DFT results

With r2SCAN, we obtain for the (100) face of TaMoSi [Pnma] (13.6 Å slab) a work function of 3.5 eV.

Calculations on the (010) face of Hf2Ti3Ge4 [P21/c] (6.8 Å slab) with HSE06 yield a work function of 3.3 eV.

With LDA, we obtain for the (010) face of Ca2N2S [C2/c] (5.8 Å slab) a work function of 3.1 eV.

Calculations on the (10-10) face of CaPt2 [P63/mmc] (4.6 Å slab) with PBEsol yield a work function of 3.4 eV.

Calculations on the (100) face of LaTi2Rh2 [I4/mmm] (8.5 Å slab) with r2SCAN yield a work function of 3.6 eV.

With HSE03, we obtain for the (010) face of PtAu5 [Cmmm] (17.9 Å slab) (remark: doubtful: the k-mesh, or the interpolation on it, may be too coarse) a work function of 5.0 eV.

With BEEF-vdW, we obtain for the (11-20) surface of Mg2Pd3Sn3 [P63/mcm] (7.9 Å film) a work function of 4.7 eV.

Calculations on the (001) face of Ta2Pt4Ni3 [C2/m] (22.6 Å slab) with HISS yield a work function of 4.7 eV.

Calculations on the (110) face of TaPd5Al4 [P4/mmm] (4.2 Å slab) with PBEsol yield a work function of 4.6 eV.

Calculations on the (100) surface of LaZr2Ir2 [I4/mmm] (6.8 Å film) with optB88-vdW yield a work function of 3.9 eV.

With r2SCAN, we obtain for a slab cut parallel to the (001) plane of ZrTiSn (≈8-Å-thick layer, indices in the ordered crystal's lattice basis) (remark: doubtful) a work function of 3.4 eV.

With LDA, we obtain for the (010) face of AuCoS2 [P2/c] (16.6 Å slab) a work function of 5.2 eV.